Calculated properties

formula	space group	theory	net spin moment [μB per atom]
ordered Zr₀.₅Ti₀.₅Fe	Fm3̄m, no. 225	r²SCAN	0.4
Rb₂NbCl₄F₂	C2/m, no. 12	r2SCAN+rVV10	0.0
molybdenum oxytrifluoride	Cm, no. 8	r2SCAN+U+rVV10	0.0
Sc₂Sn	Pnma, no. 62	r²SCAN	0.0
Na₂GaTiCl₆	P1, no. 1	r2SCAN+U+rVV10	0.1
ZrTi₂GaC	P4/mmm, no. 123	r²SCAN	0.2
TlMn₂O₄	C2/c, no. 15	r2SCAN+U	0.0
SrRu3O9	P21/m	r²SCAN	0.0
V5Mn6Al	Immm	r²SCAN	0.3
Np₂N₃	Ia3̄, no. 206	r²SCAN	1.0
Zr₂Ni₉Cu	P4/mmm, no. 123	r²SCAN	0.1
TlGdS₂	P6₃/mmc, no. 194	r2SCAN+rVV10	0.0
Sc₆MnIr₅	Cmmm, no. 65	r²SCAN	0.3
Gd₄PtSi₃	Pm, no. 6	r²SCAN	3.8
FeRu3	Pmm2	r²SCAN	0.0
RbTlRhF₆	P312, no. 149	r²SCAN	0.0
K₂MoI₂Cl₄	C2/m, no. 12	r2SCAN+U+rVV10	0.0
Fe₂Pd₈Sb	C2/m, no. 12	r²SCAN	0.7
Hf3Fe8Ga	R3m	r²SCAN	1.3
Sr₂UZrO₆	P2₁/c, no. 14	r2SCAN+U	0.0
Sc₂Co₂₁B₆	Fm3̄m, no. 225	r²SCAN	1.0
CaCo₆Ga₁₂	R3̄m, no. 166	r²SCAN	0.0
Li₅Ni₃Mn₂O₁₀	P1̄, no. 2	r2SCAN+U	0.0
Na₂NiGaO₄	P2/m, no. 10	r2SCAN+U	0.1
Ti₅Fe₄Ga	P4/mmm, no. 123	r²SCAN	0.2
Ti₂MnCoIr₂Ga₂	P4̄m2, no. 115	r²SCAN	0.2
Ni₂CoNpO₈	Cmmm, no. 65	r2SCAN+U	0.4
CsNpV₂O₈	C2/m, no. 12	r²SCAN	0.2
La₆IrAg₂	P2₁/c, no. 14	r²SCAN	0.1
CrBAsO	Pmc2₁, no. 26	r²SCAN	0.0
La₂YCu	P4mm, no. 99	r²SCAN	0.0
Ti2VC2	C2/m	r²SCAN	0.0